Calculated properties

Ta3WMo2 intermetallic (P4/mmm), (101) surface plane, 12.1 Å film / r²SCAN / specific surface energy 3.39 J m⁻²
Fe4Co3 intermetallic (R-3m), (0001) surface plane, 17.0 Å film / r2SCAN+rVV10 / specific surface energy 2.95 J m⁻²
BaCuMnSe3 (barium copper manganese selenide) (Cmcm), (110) surface plane, 3.8 Å film / optB88-vdW (remark: doubtful: it includes the strain energy of another functional's geometry) / specific surface energy 0.58 J m⁻²
Nb4VGe3 (niobium vanadium germanide) (I4/mcm), (100) surface plane, 10.0 Å film / HSE (remark: doubtful: it includes the strain energy of another functional's geometry) / specific surface energy 2.68 J m⁻²
HfSiC2(010) (Pmc21), 12.4 Å film / revTPSS (remark: doubtful: it includes the strain energy of another functional's geometry) / specific surface energy 2.11 J m⁻²
Na3Ca2BiO6 (sodium calcium bismuth oxide) (Fddd), (001) surface plane, 10.0 Å film / HSE / specific surface energy 0.97 J m⁻²
La3Pt2NiZnSn2 (Amm2), (010) surface, 12.9 Å film / HSE (remark: doubtful: it includes the strain energy of another functional's geometry) / specific surface energy 1.04 J m⁻²
In5P4As (R-3m), (11-20) surface, 3.9 Å film / r²SCAN / specific surface energy 0.52 J m⁻²
TiTa2Nb2 intermetallic (C2/m), (100) surface plane, 6.7 Å film / LDA (remark: doubtful: it includes the strain energy of another functional's geometry) / specific surface energy 3.13 J m⁻²
ScCoFeGe2 (scandium cobalt iron germanide) (I-4m2), (100) surface plane, 5.8 Å film / SevenNet-l3i5 (machine-learned potential) / specific surface energy 1.55 J m⁻²
Li6S2Se(101) (I4/mmm), 4.0 Å film / vdW-DF (remark: doubtful: it includes the strain energy of another functional's geometry) / specific surface energy 0.55 J m⁻²
Pt2Ni3Al5 intermetallic (P4/mmm), (110) surface plane, 4.2 Å film / optPBE-vdW (remark: doubtful: it includes the strain energy of another functional's geometry) / specific surface energy 1.38 J m⁻²
SrCo4Ge6 (strontium cobalt germanide) (I-42m), (001) surface plane, 4.3 Å film / HSE (remark: doubtful: it includes the strain energy of another functional's geometry) / specific surface energy 1.48 J m⁻²
gadolinium tantalate(010) (P2/c), 5.5 Å film / GGA-PBEsol / specific surface energy 0.67 J m⁻²
WB2 (R-3m), (11-20) surface, 7.5 Å film / r²SCAN / specific surface energy 3.08 J m⁻²
K2CaSn2S4 (potassium calcium tin sulfide) (C2/m), (100) surface plane, 13.0 Å film / GGA-PBEsol / specific surface energy 0.29 J m⁻²